PBEsol on rescaled r2SCAN geometries run on TaN (tantalum nitride) (P-62m), S_i, most stable site, S taken from H2S with release of H2 (remark: not checked against measurements; the small cell strains the interstitial, raising its energy) finished: dissolution energy neglecting zero-point vibrations = 4.49 eV, ZPE-corrected solution energy (ZPE from r2SCAN) = 4.44 eV
RPBE on r2SCAN geometries run on OsAl intermetallic (Pm-3m), Pd_Os, rich limits set by the pure elements or spontaneous vacancies, ignoring other compounds (remark: not checked against measurements) finished: solution energy of Pd under Os-rich conditions, relative to bulk Pd = -1.11 eV, solution energy of Pd under Al-rich conditions, relative to bulk Pd = -1.84 eV
RPBE on r2SCAN geometries run on Ti2AlN (titanium aluminum nitride) (P63/mmc), Be_Al (remark: not checked against measurements) finished: Be impurity formation energy, referenced to bulk Be and bulk Al = 1.19 eV
DD-PBE0 on r2SCAN geometries run on Ir atom inserted into amorphous Ta3N5, charge +1, Fermi level at mid-gap, mean over cells' lowest sites (remark: not checked against measurements; a learned potential made the glass) finished: solution energy with a gas-phase Ir atom as reference = -6.69 eV